Q: What does r²SCAN with HSE06's opening give for amorphous SiO2/predominantly crystalline HfO2 with an oxide layer of barium at 3.6×10¹⁴ cations/cm² (remark: a learned potential made the glass; this method failed its lab check)?
A: The theoretical bandgap (slab calculation) is 4.843 eV.

Q: What does r²SCAN with HSE06's opening give for amorphous SiO2/largely crystalline HfO2 with an oxide layer whose cations are 50% Po and 50% Th (remark: a learned potential made the glass)?
A: The theoretical bandgap (slab calculation) is 3.913 eV.

Task: estimate the r²SCAN with HSE06's opening result for amorphous SiO2/largely crystalline HfO2 with an oxide layer of 75% P and 25% Pa (remark: a learned potential made the glass).
Answer: theoretical bandgap (slab calculation) 4.011 eV

Q: What does r²SCAN with HSE06's opening give for amorphous SiO2/largely crystalline HfO2 with an oxide layer of 50% Ba and 50% Sc (remark: a learned potential made the glass)?
A: The theoretical bandgap (slab calculation) is 4.823 eV.